Calculated properties

Q: What does r²SCAN ΔSCF on r²SCAN+rVV10 geometries give for a C atom (in C11H25HfN3; bonded to H, 2 C and Hf; one of 5 alike) of reacted HfCp(NMe2)3 (turned into C11H25HfN3 (with H2 from the slab, on O)) on OH-terminated α-quartz SiO2(0001) with 9.7 OH nm⁻² as geminal silanols (surface coverage 0.70 nm⁻²) (remark: not checked against measurements; other products may be lower)?
A: The BE(C 1s) − BE(C 1s of C bonded to H, 2 C and Hf in gaseous HfCp(NMe2)3) is 1.03 eV, the initial-state part of the C 1s shift (relative to C bonded to H, 2 C and Hf in gaseous HfCp(NMe2)3) is 1.65 eV and the final-state (screening) part of the C 1s shift (relative to C bonded to H, 2 C and Hf in gaseous HfCp(NMe2)3) is -0.62 eV.

Q: What does r²SCAN ΔSCF on r²SCAN+rVV10 geometries give for a C atom (in CH5GaN; bonded to 3 H and Ga) of the adsorbed product of the step N-GaMe2* + NH3 → N-GaMe(NH2)* + CH4 (earlier: GaMe3 binds at N-H and loses Me as CH4) on (0001) face of beta-Si3N4 bearing 6.0 NH2 and 6.0 NH species per square nanometre (surface coverage 0.67 nm⁻²) (remark: not checked against measurements; the product may have lower forms)?
A: The C 1s binding energy shift with respect to C bound to 3 H and one Ga in gaseous trimethylgallium is -1.70 eV, the initial-state part of the C 1s shift (relative to C bonded to 3 H and Ga in gaseous GaMe3) is -0.61 eV and the final-state (screening) part of the C 1s shift (relative to C bonded to 3 H and Ga in gaseous GaMe3) is -1.09 eV.

Q: What does PBEsol ΔSCF on r²SCAN+rVV10 geometries give for a C atom (in CH3; bonded to 3 H, and to Si of the surface) of reacted AlMe2(OiPr) (split into C4H10AlO (on Co and Si) and CH3 (on Si)) on CoSi2(111) without adsorbates, its outer trilayer consisting of one Co plane between two Si planes (surface coverage 0.91 nm⁻²) (remark: not checked against measurements; other products may be lower)?
A: The C 1s core-level shift (CLS) with respect to carbon bonded to 3 H and one Al in the free dimethylaluminium isopropoxide molecule, after adding the work function of the surface without the adsorbate is -0.92 eV.

Q: What does RPBE ΔSCF on r²SCAN+rVV10 geometries give for a C atom (in C2H5; bonded to 3 H and C, and to Mo of the surface) of reacted EtI (split into C2H5 (on Mo) and I (on Mo)) on bare Mo(110) (coverage 0.89 per nm²) (remark: not checked against measurements; other products may be lower)?
A: The core-level C 1s binding-energy shift (relative to C bonded to 3 H and C in gaseous EtI, after adding the adsorbate-free surface's work function) is -1.38 eV.